Computed values

With PBE+D3, we obtain for Al2PAs (P3m1) (-4.5% biaxial strain in the (11-20) plane) a m_h* (harmonic average over directions) of 0.389 m_0, an energy relative to the unstrained structure of 42.90 meV atom⁻¹ and an average in-plane stress (tensile positive) of -6.759 GPa. Calculations on orthorhombic CaRbBr2I (Pmma) (+2.4% uniaxial strain along [001], other dimensions held) with GGA-PBE (remark: doubtful) yield a m_h* (harmonic average over directions) of 1.084 m_0.